With r2SCAN+rVV10, we obtain for MeSH adsorbed on Ru(0001), with a quarter layer of O in hcp hollows (2×2) (coverage 0.99 per nm², intact) a net Bader charge on the adsorbate of 0.15 e and a work function change on adsorption of -0.84 eV.
Calculations on CCHCH₂CHCCCH₂CO on Ir(111) with rev-vdW-DF2 yield a net Bader charge on the adsorbate of -0.75 e, a work function change on adsorption (one adsorbate per 1.03 nm²) of -0.89 eV and a highest harmonic wavenumber of the adsorbate of 3038 cm-1.